Task: estimate the r2SCAN+rVV10 result for InCl3 on amorphous SiO2 with 4.1 OH/nm² (adsorbed as the whole molecule, 0.69 per square nanometre) (remark: this method missed its lab check; one small patch, and a learned potential made the glass; counts from the monomer, though the vapour can be largely dimers; the surface is metastable, as it has a lower form).
Answer: E_slab+ads − E_slab − E_ads,free -1.42 eV

Q: What does optB88-vdW//rev-vdW-DF2 give for CH3CHO adsorbed on Ru(0001) (remark: the same calculation in rev-vdW-DF2 missed its lab check)?
A: The chemisorption or physisorption energy (negative if bound) is -1.21 eV and the E_f [CH4(g)/H2O(g)/H2(g) reference] is 1.27 eV.

Task: estimate the HSE06-D3//r2SCAN+rVV10 result for HfF4 adsorbed on hydroxylated monoclinic HfO2(-111), with 2.3 terminal OH and 2.3 bridging OH per nm² (coverage 0.76 per nm², intact) (remark: not checked against measurements).
Answer: E_slab+ads − E_slab − E_ads,free -3.56 eV

Q: What does r2SCAN+rVV10 give for Ge2H6 on hydroxylated α-Al2O3(0001) with 15.3 bridging OH per nm² (adsorbed as the whole molecule, 0.73 per square nanometre) (remark: not checked against measurements)?
A: The E_slab+ads − E_slab − E_ads,free is -0.40 eV.

Task: estimate the rev-vdW-DF2//r2SCAN+rVV10 result for TaCl5 on the Si(100)-(2×1):Cl surface, one Cl on every dimer atom (adsorbed as the whole molecule, 0.85 per square nanometre) (remark: not checked against measurements).
Answer: E_slab+ads − E_slab − E_ads,free -0.32 eV

Task: estimate the RPBE-D3//r2SCAN+rVV10 result for Si(nPr)Cl3 adsorbed on β-Si3N4(0001) with 6.0 F and 6.0 NH per nm² (adsorbed as the whole molecule, 0.67 per square nanometre) (remark: not checked against measurements).
Answer: E_slab+ads − E_slab − E_ads,free -0.49 eV

Q: What does r2SCAN+rVV10//rev-vdW-DF2 give for AlCl3(ads) on Mo(111) (remark: the same calculation in rev-vdW-DF2 missed its lab check)?
A: The chemisorption or physisorption energy (negative if bound) is -4.36 eV and the reaction energy of formation from solid aluminum, gaseous HCl and gaseous H2 is -7.48 eV.

Task: estimate the ωB97M-V//r2SCAN+rVV10 result for Si2H6 adsorbed on the fluorinated m-ZrO2(-111) surface with a surface F density of 18.0 nm⁻² (adsorbed as the whole molecule, 0.75 per square nanometre) (remark: not checked against measurements; the surface is metastable, as it has a lower form).
Answer: E_slab+ads − E_slab − E_ads,free -0.47 eV

Task: estimate the optB88-vdW result for atomic S adsorbed on bare C54-TiSi2(001) (areal density of adsorbates: 0.64 nm⁻²) (remark: not checked against measurements; the thin slab distorts; the surface is metastable, as it has a lower form).
Answer: E_slab+ads − E_slab − E_ads,free -5.37 eV